When the recoil ejection of F from the surface of pristine Ru(0001) after an uptake of 1.3 F atoms nm⁻² (single recoil event of 4.323 eV, outermost F knocked outward at 0° to the surface normal, 3 F-Ru bonds to the substrate, 0.76 nm² supercell at 0 K) is calculated with r²SCAN molecular dynamics (remark: the fragment may still share charge with the slab where its flight was stopped), the magnetisation integrated within the F's atomic spheres at t = 8.32 fs is 0.00 μ_B, the magnetisation integrated within the F's atomic spheres at t = 18.07 fs is 0.00 μ_B, the magnetisation integrated within the F's atomic spheres at t = 27.94 fs is 0.00 μ_B, the magnetisation integrated within the F's atomic spheres at t = 42.37 fs is 0.42 μ_B and the magnetisation integrated within the F's atomic spheres at t = 58.95 fs is 0.48 μ_B.